O vacancy near the amorphous HfO2/amorphous InGaZnO4 interface, 0.1 Å into the amorphous InGaZnO4 from interface 2, total charge +2, reaction: H in the O vacancy + H on a nearby anion → the vacancy + H2
functional: HISS
remark: one path at one site in one model; not checked against measurements
activation energy of the reverse reaction: 0.14 eV

regular In–O bond near the interface between amorphous InGaZnO4 and amorphous Al2O3 on top of it, 3.3 Å into the amorphous InGaZnO4 from interface 2, total charge 0, reaction: In-O + HF → In-F + H-O
functional: r2SCAN+rVV10
remark: one path at one site in one model; more than one step, with one saddle converged; not checked against measurements
activation energy of the reverse reaction: 0.75 eV

amorphous SiO2 with 1.4 free OH per nm², ligand transfer O* + SF4 → O-SF3* + F*, which hands F to a top Si atom (originally bonded to 4 O), 1.45 nm² cell
functional: RPBE//r2SCAN+rVV10
remark: not checked against measurements; one patch of a glass that a learned potential made; other bonds change too; the site is in a strained three-membered ring; the surface is metastable, as it has a lower form
E_a,rev: 2.07 eV

a Si dangling bond (backed by three Si) near the interface of HfO2/SiO2 on Si(001), 0.6 Å into the Si from interface 4, the lower (001) face of Si against SiO2, total charge 0, reaction: Si• + H2 → Si-H + H
functional: r2SCAN+rVV10
remark: one path at one site in one model; the released atom ends up bonded, not free; an end point may not be fully relaxed; more than one step, with one saddle converged; the path dips below its end; the same calculation in HSE06 missed its lab check
activation energy of the reverse reaction: 0.66 eV

Si(111) with one F on each top Si atom, etch step (*Si)2SiF2 → the surface without it + SiF2(g) (SiF2 leaving; once the site has reacted with 1 F2), 1.15 nm² cell
functional: RPBE//r2SCAN+rVV10
remark: r2SCAN+rVV10 missed its lab check on barriers; a lower path may exist; an adsorbed atom starts beneath the surface; other bonds change too
backward barrier from the adsorbed product state: 0.18 eV
E_a,overall (largest rise from any state to a later one, incl. desorption): 1.79 eV

aminated monoclinic HfO2(001), with 3.8 bridging NH2 and 3.8 bridging OH per nm², etch step *Hf + *OH + HF(g) + NH3(g) → *Hf-F + H2O(g) + NH3(g) (HF turning OH into H2O, with NH3 as the proton's relay), 1.06 nm² cell
functional: r2SCAN+rVV10
remark: not checked against measurements; other bonds change too; the barrier may be largely the molecule's release from another site; the surface is metastable, as it has a lower form
backward barrier from the adsorbed product state: 0.57 eV
E_a,overall (largest rise from any state to a later one, incl. desorption): 1.58 eV

fluorinated β-Ga2O3(010), with 11.6 F per nm², ligand transfer F* + AlCl(CH3)2 → Cl* + AlF(CH3)2, which hands Cl to a top Ga atom (originally bonded to 3 F and 2 O; already with 2 Cl in place of as many F), 1.37 nm² cell
functional: RPBE//r2SCAN+rVV10
remark: r2SCAN+rVV10 missed its lab check on barriers; a higher saddle may lie on the way; other bonds change too; the surface is metastable, as it has a lower form
backward barrier from the adsorbed product state: 0.48 eV

an N dangling bond (backed by two Si) near the interface of Si3N4 on Si(001), 4.1 Å into the amorphous Si3N4 from interface 2, total charge 0, reaction: N• + H2 → N-H + H
functional: RPBE
remark: one path at one site in one model; the H2 is bound to the site; the released atom ends up bonded, not free; a doubtful saddle; no saddle lies above both ends; a carrier stays in the bands, so the reacting atoms have another charge; not checked against measurements
activation energy of the reverse reaction: 0.82 eV

(001) silicon with a Si4O5N2 overlayer, Si dangling bond (backed by three Si, a centre of the Pb family) near the interface, 0.9 Å into the Si from interface 1, total charge +1, reaction: among the atoms of Si-H + H in a bond of the channel, a step that breaks Si-H and Si-H and forms Si-Si and H-H
functional: HSE06
remark: one path at one site in one model; a more direct path may be much lower; the H2 is bound to the site; the end differs between HSE06 and r2SCAN; this method missed its lab check
activation energy of the reverse reaction: 0.16 eV

(110) silicon with a SiO2 overlayer, Si dangling bond (backed by three Si, a centre of the Pb family) near the interface, 0.7 Å into the Si from interface 2, total charge 0, reaction: Si• + HF → Si-F + H
functional: r2SCAN+rVV10
remark: one path at one site in one model; the released atom ends up bonded, not free; an end point may not be fully relaxed; more than one step, with one saddle converged; not checked against measurements
activation energy of the reverse reaction: 1.03 eV

twofold-coordinated N with a dangling bond (bonded to two Si) near the Si2N2O/Si(001) interface, 0.9 Å into the amorphous Si2N2O from interface 1, total charge +1, reaction: N-H + H in a bond of the channel → bare N + H2
functional: HSE06
remark: one path at one site in one model; the atom ends bonded to another, not bare; a route with other bond changes is lower; an end point may not be fully relaxed; more than one step, with one saddle converged; not checked against measurements
activation energy of the reverse reaction: 1.11 eV

bare MgO(100), etch step *OH + *OH → *O + H2O(g) (H2O forming from OH and a neighbouring OH; once the site has reacted with 2 HF), 1.41 nm² cell
functional: HSE06-D3(BJ)//r2SCAN+rVV10
remark: not checked against measurements; a higher saddle may lie on the way; the initial surface may have a lower form; the saddle covers only a later part of the step; the saddle covers only part of the step
backward barrier from the surface-bound products: 0.64 eV

Si0.75Ge0.25 (001) 2x1, clean, fully strained to Si, in-plane strain −1.0%, reaction GeH4(g) → GeH3* + H* (dissociative adsorption; GeH3 goes to the Ge atom and H to the Si atom) at the two atoms of one dimer (bare Si and bare Ge), 2.36 nm² cell
functional: RPBE//r2SCAN+rVV10
remark: r2SCAN+rVV10 missed its lab check on barriers; one random arrangement of the alloy; other bonds change too; the product isn't quite the equation's
reverse reaction barrier: 1.63 eV

C dangling bond (three Si back bonds) near the interface of SiO2 with the polar faces of 4H-SiC, 0.8 Å into the 4H-SiC from interface 2, the C face, (000-1), of 4H-SiC against SiO2, total charge 0, reaction: C• + H2 → C-H + H
functional: RPBE
remark: one path at one site in one model; the products have a lower arrangement; the same calculation in HSE06 missed its lab check
activation energy of the reverse reaction: 0.06 eV
ΔE_rxn: -0.04 eV

nitrogen vacancy near the Al2O3/Al0.25Ga0.75N(0001) interface, 4.0 Å into the Al0.25Ga0.75N from interface 1, the Ga face, (0001), of Al0.25Ga0.75N against Al2O3, total charge +2, reaction: H in the N vacancy → the vacancy + H on a nearby anion
functional: HSE06
remark: one path at one site in one model; the products have a lower arrangement; not checked against measurements
activation energy of the reverse reaction: 0.81 eV
ΔE_rxn: 1.51 eV

bare anatase TiO2(101), etch step *TiCl + HCl(g) → *TiCl-Cl + H (on 1 O) (HCl splitting its H-Cl bond; once the site has reacted with 1 HCl), 1.16 nm² cell
functional: HSE06-D3(BJ)//r2SCAN+rVV10
remark: not checked against measurements; a higher saddle may lie on the way; other bonds change too; the product isn't quite the equation's; the saddle covers only a later part of the step; the saddle covers only part of the step
E_a,rev: 0.55 eV

bare (0001) face of alpha-phase Al2O3, etch step CCl4(g) → CCl3 (near the surface, with no covalent bond to it) + Cl (on 1 Al), where the CCl3 is held as a cation (CCl4 breaking its C-Cl bond), 1.37 nm² cell
functional: rev-vdW-DF2//r2SCAN+rVV10
remark: not checked against measurements; the product is barely a minimum
E_a,rev: 0.00 eV

otherwise hydrogen-covered germanium (001)-(2×1) surface, reaction Ge2H6(g) → GeH3* + GeH3* (dissociative adsorption) at the two atoms of one dimer (bare Ge and bare Ge), 2.56 nm² cell
functional: RPBE//r2SCAN+rVV10
remark: r2SCAN+rVV10 missed its lab check on barriers; other bonds change too; the product isn't quite the equation's
reverse reaction barrier: 0.75 eV

O vacancy near the amorphous HfO2/amorphous In3GaZn2O8 interface, 0.0 Å into the amorphous HfO2 from interface 2, total charge +2, reaction: H in the O vacancy + H on a nearby anion → the vacancy + H2
functional: r²SCAN
remark: one path at one site in one model; not checked against measurements
activation energy of the reverse reaction: 0.16 eV

regular Si-O bond near the interface of HfO2/SiO2 on Si0.75Ge0.25(001) strained to Si, 0.5 Å into the amorphous SiO2 from interface 1, the upper (001) face of Si0.75Ge0.25 against SiO2, total charge 0, reaction: Si-O + NH3 → Si-NH2 + H-O
functional: RPBE
remark: one path at one site in one model; the products have a lower arrangement; not checked against measurements
activation energy of the reverse reaction: 0.23 eV
ΔE_rxn: 3.12 eV

near-interface O vacancy in a-Al2O3/β-Ga2O3(-201), 1.1 Å into the amorphous Al2O3 from interface 1, total charge +1, reaction: H in the O vacancy → the vacancy + H on a nearby anion
functional: HISS
remark: one path at one site in one model; the products have a lower arrangement; not checked against measurements
activation energy of the reverse reaction: 0.10 eV
ΔE_rxn: 2.28 eV

amorphous Si2N2O surface bearing 1.7 NH2 groups, 3.4 OH groups and 3.4 NH groups per square nanometer, etch step (*O)SiF3 + HF(g) → *OH + SiF4(g) (HF breaking the last Si-O back bond; once the site has reacted with 2 HF; the site also has a dative bond to *NH2), at the Si that starts bonded to F at 1.64, F at 1.64, F at 1.67, N at 1.75 and O at 1.77 Å, whose 1.77 Å bond breaks, 1.18 nm² cell
functional: r2SCAN+rVV10
remark: this method missed its lab check on barriers; a higher saddle may lie on the way; its edge-sharing tetrahedra may be unusually reactive; one patch of a glass that a learned potential made; one site of one small amorphous model; other bonds change too; the reference surface relaxed to a lower form; the saddle covers only a later part of the step; the saddle covers only part of the step; the surface is metastable, as it has a lower form
backward barrier from the surface-bound products: 1.61 eV

O vacancy near the amorphous Al2O3/amorphous InGaZn4O7 interface, 2.2 Å into the amorphous InGaZn4O7 from interface 1, total charge +2, reaction: H in the O vacancy + H on a nearby anion → the vacancy + H2
functional: HISS
remark: one path at one site in one model; not checked against measurements
activation energy of the reverse reaction: 0.41 eV

wurtzite-type ZnO(10-10), clean surface, ligand transfer O* + Hhfac → O-H* + hfac*, which hands hfac to a top Zn atom (originally bonded to 3 O), 1.34 nm² cell
functional: RPBE//r2SCAN+rVV10
remark: not checked against measurements; a higher saddle may lie on the way; a lower path may exist; the saddle covers only a later part of the step; the saddle covers only part of the step; the saddle may be that of another motion
E_a,rev: 0.07 eV